crystal  symmetry  method  atomic volume [Å^3/atom]
SnGeSi₅C₅  Cm  GFN1-xTB (tight binding)  16.8